DFT results

methylated amorphous SiO2 (a model of SiOCH), with 2.8 Si-CH3 and 1.4 OH per nm², reaction O-H* + Hf(NMe2)4 → O-Hf(NMe2)3* + HNMe2 (Hf(NMe2)4 = tetrakis(dimethylamido)hafnium) at a full inhibitor layer of bis(dimethylamino)dimethylsilane (bound by SiMe2(NMe2)2 + H* → SiC4H12N* + C2H7N; 0.7 per nm²), 1.45 nm² cell, gas at 10 Pa by transition-state theory on r²SCAN+rVV10 (remark: not checked against measurements; one patch of a glass that a learned potential made; the slab may have a lower form; with estimated vibrations) -> Arrhenius activation energy of the gaseous product's desorption step, 250 °C 0.68 eV, log10 of the prefactor of desorption of the gaseous product in s⁻¹ at 250 °C 17.7, common logarithm of k_des in s⁻¹ for the volatile product at 250 °C 11.2